Calculated properties

- NaO6Si2Ti [P-1, No. 2]: r2SCAN+U and HSE06 electronic dielectric constant 2.99, lattice contribution to the permittivity ε_latt 5.15, refractive index (RI) 1.73, refractive index anisotropy (Δn) 0.034, below-gap reflectance 0.071, electronic polarizability volume 10.5 Å³ per formula unit